ωB97X-D3(BJ) predicts that gaseous MoO2(NH2)(iPr-amd)⁻ (doublet, anion of: amido(N,N'-diisopropylacetamidinato)dioxomolybdenum) has a Mo–O distance (center to ligand) of 1.725 Å, a shortest Mo–N bond length (central atom to ligand) of 2.012 Å, a longest Mo(center)–N(ligand) distance of 2.324 Å, a smallest N–Mo–N bond angle of 57 °, a θ$_{max}$(N–Mo–N) of 94 ° and a smallest N–Mo–O bond angle of 90 °.